Computed values

Hf-Rh-Al compound HfRh6Al5 (Cmmm, No. 65) by SevenNet-0 (machine-learned potential) -> formation energy per atom -1.07 eV per atom
barium trisulfide (Aea2, No. 41) by OFR2 (remark: doubtful: it includes the strain energy of another functional's geometry) -> formation energy per atom -1.21 eV per atom
MnGa3 (P42/mnm) by HSE06 (remark: doubtful: it includes the strain energy of another functional's geometry) -> formation energy per atom 0.18 eV per atom
Y-Hf-Ti-Rh compound YHfTiRh3 (I4/mmm, No. 139) by PBEsol -> formation energy per atom -0.80 eV per atom